DFT results

elementary step CH3C(O)CC(CH3)O* + * → CH3C(O)CC(CH2)O* + H* on Ir(211) / r2SCAN+rVV10//rev-vdW-DF2 (remark: the same calculation in rev-vdW-DF2 missed its lab check; the barrier may be too low, as DFT didn't follow the whole path) / E_TS − E_IS, with the adsorbed reactant as initial state 0.89 eV
hexagonal 2H-MoS2 (P63/mmc) with S sites 1% occupied by As (3.7×10²⁰ dopants/cm³), bulk layered crystal, periodic array of neutral dopants, at the undoped r2SCAN+rVV10 lattice, no spin-orbit coupling / LAK on r2SCAN+rVV10 geometries (remark: not checked against measurements) / relative band velocity at E_F (doped/undoped, with the dopant-array band-folding correction) 0.97 / unfolded spectral weight at the Fermi wave vector k_F 91 % / contribution of arsenic orbitals to the band on the Fermi surface (FS) 2.0 % / replaced-atom character of the undoped band at the Fermi surface 0.3 %
α-Pt2Si, (101) top surface, current in that plane and perpendicular to [010], single crystal with fully diffuse surfaces / r2SCAN + a Boltzmann size-effect model (remark: not checked against measurements; its bulk resistivity comes from a calculation that missed its lab check) / 295 K resistivity of a square nanowire, 5 nm × 5 nm cross-section 20.1 μΩ-cm / 295 K resistivity of a square nanowire, 10 nm × 10 nm cross-section 12.6 μΩ-cm / 295 K resistivity of a square nanowire, 20 nm × 20 nm cross-section 8.49 μΩ-cm
clean (110) surface of tungsten, reaction Mo(PhEt)2 → C16H19Mo* + H* (by C-H scission; Mo(PhEt)2 = bis(ethylbenzene)molybdenum) at a full inhibitor layer of bis(dimethylamino)dimethylsilane (bound by SiMe2(NMe2)2 → SiC4H12N* + C2H6N*; 1.3 per nm²), less one molecule per cell,, 1.48 nm² cell, gas at 10 Pa / transition-state theory on rev-vdW-DF2//r2SCAN+rVV10 (remark: not checked against measurements; crowded by its periodic images; with estimated vibrations) / Arrhenius activation energy referenced to the adsorbed state at 250 °C 0.46 eV / log10 of the rate constant from the adsorbed state in s⁻¹ at 250 °C 8.7
free-standing ZrO2 slab (parent phase: polar orthorhombic Pca21, orientation: (111), cation layers: 5), polar axis c, with 1 × (F⁻ added on the positive face and H⁺ added on the negative face) per 46 Å² cell / r2SCAN+rVV10 (remark: not checked against measurements) / surface energy (mean of both faces, relative to the crystal and free HF at 0 K) 1.08 J/m2 / energy measured from the monoclinic (P21/c) bulk and a reservoir of free HF at 0 K 344.4 meV per cation / parent bulk phase energy with the monoclinic (P21/c) bulk set to zero 34.8 meV per cation / E(products) − E(reactants) per pair of charges put on the faces when the bare slab takes up HF -2.882 eV
gaseous Zr(NH2), name: amidozirconium / CCSD(T)//ωB97X-D3(BJ) (remark: not checked against measurements; a ground state's spin is unsure) / vertical IE 6.24 eV / adiabatic ionization potential 6.23 eV / EA_adiab 0.45 eV
P in place of one Si atom 0.4 Å below the Si-terminated ZrSi2(021) surface, axes c < a < b / BEEF-vdW on rescaled rev-vdW-DF2 geometries (remark: the same calculation in rev-vdW-DF2 missed its lab check on pure metals) / substitutional incorporation energy (P source: gaseous PH3 minus 3/2 H2, Si sink: crystalline Si) -1.22 eV / E_seg (vs. equivalent site 5.3 Å deep, negative when this site is preferred) -0.80 eV
clean (0001) surface of ruthenium, reaction [C4H7O]* + HfI4 → I* + [C4H7O]HfI3* at a full inhibitor layer of butanal (bound by butanal → C4H7O* + ½ H2; 3.8 per nm²), 1.57 nm² cell, gas at 10 Pa / transition-state theory on r2SCAN+rVV10 (remark: not checked against measurements; from a constrained structure, not a true saddle; the product can fall back, so it assumes a further step that takes 1 s; the top may be a constrained point on the way into the layer; with estimated vibrations) / common logarithm of the net per-site reaction rate in s⁻¹ at 150 °C, competition from other reactions ignored 1.5 / common logarithm of the net per-site reaction rate in s⁻¹ at 250 °C, competition from other reactions ignored 0.9 / common logarithm of the net per-site reaction rate in s⁻¹ at 350 °C, competition from other reactions ignored -0.9
CeO2 [Fm-3m], fluorite-type structure, in shear on (111) along [11-2], other stresses relaxed / RPBE (remark: past the first instability in r2SCAN) / τ_true at shear strain γ = 21% 9.96 GPa / τ_true at shear strain γ = 24.5% 9.76 GPa / τ_true at shear strain γ = 28% 7.52 GPa
hydroxylated m-HfO2(-111) with terminal and bridging OH coverages of 2.3 and 2.3 nm⁻², surface Hf atom (bonded to 6 O, and to F of the adsorbate; 1.5 Å below the adsorbate-free surface's top heavy atom; one of 3 alike) beside the adsorbed product of the step O-H* + WF6 → O-WF5* + HF, coverage 0.76 per nm² / r2SCAN ΔSCF on r2SCAN+rVV10 geometries (remark: its lab check passed, but had no case like this; the product may have lower forms; less sure for a transition metal in a compound) / hafnium 4f7/2 core-electron binding energy shift (ΔCEBE) from the same level in the substrate 0.29 eV / initial-state contribution to the Hf 4f7/2 core-level shift relative to the substrate peak 0.09 eV / final-state relaxation term in BE(Hf 4f7/2) − BE(substrate Hf 4f7/2) 0.20 eV
SiF4 adsorbed at the Ni-terminated (100) face of δ-Ni2Si, with axes b < a < c / optB88-vdW//rev-vdW-DF2 (remark: the same calculation in rev-vdW-DF2 missed its lab check) / ΔE_ads (negative for stable adsorption) -0.34 eV / ΔE_f (vs. HF(g), SiH4(g), H2(g)) -5.69 eV
Sc vacancy on Al-terminated L12 Al3Sc(110), ideal cut, lowest-energy termination / DFT-r2SCAN (remark: not checked against measurements) / E_f^eff at 300 °C (relative to stoichiometric bulk) 1.13 eV
model native oxide of Cu: Cu2O(100), bridging OH coverage 5.6 per nm², reaction BuSH → SBu* + H* (by S-H scission; BuSH = butanethiol), 1.43 nm² cell / optB88-vdW//r2SCAN+rVV10 (remark: not checked against measurements) / E(adsorbed products) − E(separated reactants), with the surface annealed -1.63 eV
silanol-terminated SiO2(101) in the α-cristobalite structure, α_OH = 4.9 OH/nm² (single silanols only), reaction O-SiMe3* + H2O2 → O-SiMe2(OMe)* + H2O (oxidant's insertion; following O-H* + SiMe3(NMe2) → O-SiMe3* + HNMe2; the grafted Si is bonded to one O of the surface), 1.63 nm² cell / r2SCAN+rVV10 (remark: not checked against measurements) / adsorption energy before reaction, E(adsorbed) − E(separated) -0.74 eV / reaction energy ΔE, separated reactants → separated products -3.61 eV / energy of reaction from isolated reactants to isolated products, at the best site identified -3.82 eV / pre-desorption reaction energy, from separated reactants to adsorbed products -4.32 eV / desorption energy E_des (gaseous product) 0.72 eV
the reaction Ni(CH2CHCH2)Cp(g) + 2 SiH4(g) → NiSi2(s) + CpH(g) + CH3CHCH2(g) + 3 H2(g) / RPBE//rev-vdW-DF2 (remark: this method missed its lab check, putting depositions too far uphill) / electronic energy of reaction -2.05 eV / Gibbs reaction energy at 200 °C, all gases at 1 bar each -3.13 eV / Gibbs reaction energy at 300 °C, all gases at 1 bar each -3.36 eV / Gibbs reaction energy at 400 °C, all gases at 1 bar each -3.59 eV
Pca2₁ Hf0.5Zr0.5O2 with 6.25% Ge on the cation sites, stress-free, one quasi-random Hf15Zr15Ge2O64 cell, uniform polarization reversal with the polar and spacer layers swapping roles / HSE06 on r2SCAN+rVV10 geometries (remark: another path to the same state is lower) / computed band gap (at the transition state) 5.84 eV
hydrolytic cleavage of the silicon–oxygen bond of the SiO2 model compound Si(OH)F2-OSiH3 facilitated by aqueous HF, 3 further explicit waters, etchant at 1 mol/L, associative path / r2SCAN-D4/SMD//B3LYP-D4 (remark: this method missed its lab check) / G_rel of the reactant complex (RC) at 25 °C, with the infinitely separated reactants set to zero 11.9 kJ mol⁻¹ / ΔG‡(TS1) vs. separated reactants (Si–O formation, 25 °C) 37.8 kJ mol⁻¹ / Gibbs free energy of the first intermediate (adduct) relative to the separated reactants at 25 °C 23.1 kJ mol⁻¹ / G(TS2, 3 H transfers) − G(separated reactants) at 25 °C 33.4 kJ mol⁻¹ / free energy of intermediate 2 (an adduct) with respect to the isolated reactants at 25 °C 27.3 kJ mol⁻¹ / G_rel of the 3rd TS (H transfer, T = 25 °C, zero at separated reactants) 42.0 kJ mol⁻¹
Si2N2O [Cmc21], Cu_{Si} center, charge -1, spin 1, about C1 symmetry, nucleus: O with 1 Si at 1.59 Å and 1 Cu at 1.82 Å, 1.82 Å from the atom with the most spin / r2SCAN on HSE06 geometries / C_Q(¹⁷O) -3.20 MHz / N↑ − N↓ in the atom's Voronoi cell 0.135 electrons
Ge–H bond-breaking reaction between HF and the GeH(GeH3)2–H cluster model of Ge in water, 6 further explicit waters, etchant at 1 mol/L, direct path with no adduct / r2SCAN-D4/SMD//B3LYP-D4 (remark: this method missed its lab check; the change with temperature is unreliable; ωB97M-V's barriers for Ge and SiGe are far above those from measured etch rates) / common logarithm of the transition-state theory (TST) rate per bond per second in 1 molar etchant at 80 °C -6.8
single F atom inserted into amorphous W2N, mean over cells / DFT-r2SCAN (remark: not checked against measurements; the glass itself settled at a site, which makes this unsure; a most stable site has a host atom moved to another place, and a lower one may have been missed; a cell of the glass isn't fully settled; leaves out a cell with no converged saddle; a learned potential made the glass) / zero-point correction to the activation energy of diffusion 0.00 eV
elementary step CH2C(O)CHC(C)O* + * → CHC(O)CHC(C)O* + H* on Mo(111) / rev-vdW-DF2 / C–H distance in the transition state, breaking bond 1.85 angstrom / magnitude of the imaginary frequency at the transition state in the rigid-slab approximation 745 1/cm / transition-state net Bader charge of the adsorbate -2.88 e / ZPE correction to the forward barrier -0.19 eV
beta-Si3N4, O_{N} center, charge -2, spin 1/2, on the N site with 3 Si at a mean 1.74 Å, about C1 symmetry, nucleus: N with 3 Si at 1.73 to 1.78 Å, 1.78 Å from the atom with the most spin / DFT-HSE06 (remark: this charge is never the stable one) / ¹⁴N isotropic hyperfine coupling constant 42.3 MHz / ¹⁴N anisotropic hyperfine constant b (A∥ = a + 2b) 2.05 MHz / quadrupolar coupling constant C_Q for nitrogen-14 -2.16 MHz / asymmetry parameter η 0.20 / N↑ − N↓ in the atom's Voronoi cell 0.060 electrons / spin-up minus spin-down s occupation in the atom's PAW sphere 0.013 electrons
the gas-phase reaction Rh(C2H4)2Cp → Rh(C2H4)Cp + C2H4 / RPBE//PBE0-D3(BJ) (remark: not checked against measurements) / ΔH_298K of reaction 122.1 kJ mol⁻¹
gas-phase reaction GaI → Ga + I / a collision-limit estimate on r2SCAN-D4//PBE0-D3(BJ) (remark: not checked against measurements; spin-orbit coupling is treated only roughly) / upper-bound log10 k(p→∞) at 200 °C, with k in s⁻¹ -22.4 / upper-bound log10 k(p→∞) at 300 °C, with k in s⁻¹ -16.0 / upper-bound log10 k(p→∞) at 400 °C, with k in s⁻¹ -11.4
gas-phase dissociative ionization e⁻ + HfBr(NMe2)2 → Hf(NMe2)2 + Br⁺ + 2 e⁻ / r2SCAN-D4//ωB97X-D3(BJ) (remark: not checked against measurements) / thermochemical threshold at 0 K 16.76 eV
gas-phase dissociative ionization e⁻ + ZnH(hmds) → Zn(hmds)⁺ + H + 2 e⁻, hmds: bis(trimethylsilyl)amido / r2SCAN-D4//ωB97X-D3(BJ) (remark: not checked against measurements) / thermochemical threshold at 0 K 10.71 eV
gas-phase reaction SiCl2(CH3)2 → SiCl2CH3 + CH3 / a collision-limit estimate on PBE0-D3(BJ) with Lindemann falloff (remark: not checked against measurements) / decadic logarithm of the maximum rate coefficient in s⁻¹ at 300 °C in 100 Pa of N2 -15.4
an isolated pair of neutral Na and Rh atoms, lowest electronic state found, head-on collision, by centre-of-mass energy / scalar-relativistic MP2 (remark: not checked against measurements) / minimum interatomic separation R_min in a collision at 1 eV 1.909 angstrom / minimum interatomic separation R_min in a collision at 3 eV 1.722 angstrom / minimum interatomic separation R_min in a collision at 10 eV 1.445 angstrom / minimum interatomic separation R_min in a collision at 30 eV 1.211 angstrom / minimum interatomic separation R_min in a collision at 100 eV 0.953 angstrom / minimum interatomic separation R_min in a collision at 300 eV 0.713 angstrom
the gas-phase reaction Lu(OiPr)3 → Lu(OH)(OiPr)2 + propene / CCSD(T)//PBE0-D3(BJ) (remark: not checked against measurements) / ΔH_298K for the reaction 61.7 kJ mol⁻¹
Al-doped rutile TiO2 with 2 Al replacing Ti and 1 O vacancy per 16 formula units, lowest arrangement found, (100) film at +2% biaxial strain, space group P1, the ideal rutile cell's axes / PBEsol on r2SCAN+rVV10 geometries (remark: not checked against measurements; the rutile cell can't hold a distortion that may lower it) / ⟨Z*_aa⟩ of O -2.65 e / mean Born charge of oxygen in the b direction -2.80 e / mean Born effective charge Z*_cc of O -3.32 e
zinc blende Ga0.75Sc0.25N with In on 8.33% of the cation sites, stress-free, one quasi-random Ga32Sc12In4N48 cell / HSE06 on r2SCAN+rVV10 geometries (remark: this method missed its lab check) / computed band gap (counting any defect levels) 3.30 eV
C [Fd-3m], Ga on C's site at the intrinsic stacking fault on (111), charge -1, relative to its site in the bulk / HSE06 on r2SCAN geometries (VASP) (remark: not checked against measurements) / site energy at 0.3 Å from the fault center (hexagonal stacking) -0.595 eV / site energy at 1.8 Å from the fault center (hexagonal stacking) -0.271 eV